[HSE06 on r²SCAN geometries] Si(110), with one H on each top Si atom, then modified (added HF: 0.8 per nm²), recoil ejection of SiHF from the surface, kick along the outward normal to the group SiHF as a whole, which has 2 Si-Si bonds to the surface and whose Si lies 1.45 Å below the highest atom, 1.25 nm² cell at 0 K (remark: the same calculation in r2SCAN missed its lab check on differences between elements' cohesive energies): unrelaxed removal energy of neutral SiHF (all atoms fixed) = 4.67 eV
[RPBE on r²SCAN geometries] initially adsorbate-free W(110) slab with H added at an areal density of 4.7 nm⁻², recoil ejection of WH from the surface, whole WH group kicked away from the surface along its normal, ligands shared with neighbours included, 10 W-W, 1 W-H and 2 H-W surface bonds, W 1.11 Å below the topmost atom, 0.85 nm² slab cell at 0 K (remark: the same calculation in r2SCAN missed its lab check on differences between elements' cohesive energies): unrelaxed removal energy of neutral WH (all atoms fixed) = 9.75 eV
[r²SCAN+rVV10 on r²SCAN geometries] initially adsorbate-free Mo(110) slab with N added at an areal density of 3.6 nm⁻², recoil ejection of N from the surface, outward normal impulse on an outermost nitrogen atom bound to the surface via 3 molybdenum neighbors, 0.84 nm² simulation cell at 0 K (remark: the same calculation in r2SCAN missed its lab check on differences between elements' cohesive energies): vertical dissociation energy for removing a neutral nitrogen atom at fixed geometry = 7.03 eV
[r²SCAN] amorphous HfO2 with 6.7 OH per nm², then modified (added HCl: 6.7 per nm²), recoil ejection of H3O from the surface, non-covalently held H3O, kicked as one body along the outward surface normal, O depth 0.41 Å from the topmost atom, 1.19 nm² cell, 0 K (remark: not checked against measurements; it's an ion on the surface but leaves neutral, so this includes moving an electron; a learned potential made the glass): unrelaxed removal energy of neutral H3O (all atoms fixed) = 6.70 eV
[RPBE on r²SCAN geometries] bare In0.5Ga0.5As(110), recoil ejection of As from the surface, kick along the outward normal to the As atom, which has 2 As-Ga and 1 As-In bonds to the surface and lies 0.18 Å below the highest atom, 1.46 nm² cell at 0 K (remark: not checked against measurements): vertical dissociation energy for removing a neutral arsenic atom at fixed geometry = 4.75 eV
[r²SCAN+rVV10 on r²SCAN geometries] initially clean TiN(100) with 22.4 F atoms added per nm², recoil ejection of TiF from the surface, outward momentum normal to the surface imparted to the entire TiF moiety, attached via 5 Ti–N bonds with its Ti lying 1.77 Å beneath the topmost atom, 0.71 nm² simulation cell, 0 K (remark: not checked against measurements): unrelaxed removal energy of neutral TiF (all atoms fixed) = 10.25 eV
[HSE06 on r²SCAN geometries] uncovered GaAs(110) substrate, recoil ejection of Ga from the surface, gallium at a depth of 0.66 Å from the slab's highest atom, attached through 3 Ga–As bonds, recoiling perpendicularly outward, 0 K, 1.35 nm² cell (remark: not checked against measurements): vertical dissociation energy for removing a neutral gallium atom at fixed geometry = 5.75 eV
[r²SCAN+rVV10 on r²SCAN geometries] H-terminated Si0.5Ge0.5(100)-(2×1) (one H per dimer atom), recoil ejection of GeH from the surface, kick 50° from the outward normal at a random open azimuth to the group GeH as a whole, which has 2 Ge-Ge and 1 Ge-Si bonds to the surface and whose Ge lies 1.45 Å below the highest atom, 1.22 nm² cell at 0 K (remark: not checked against measurements): unrelaxed removal energy of neutral GeH (all atoms fixed) = 6.19 eV
[HSE06 on r²SCAN geometries] uncovered MgO(100) substrate, recoil ejection of O from the surface, PKA: outermost O, 5 O-Mg bonds to the surface, polar angle 50° from the outward normal, random unblocked azimuth, 1.41 nm² cell, 0 K (remark: not checked against measurements): vertical dissociation energy for removing a neutral oxygen atom at fixed geometry = 9.02 eV
[r²SCAN+rVV10 on r²SCAN geometries] fluorinated bixbyite In2O3(111) (3.4 bridging F nm⁻²), recoil ejection of O from the surface, velocity given to the O atom at 25° from the outward normal, random unshadowed azimuth, O-In bonds to the surface: 3, 0.63 Å beneath the highest atom, 1.78 nm² cell, T = 0 K (remark: not checked against measurements): vertical dissociation energy for removing a neutral oxygen atom at fixed geometry = 6.33 eV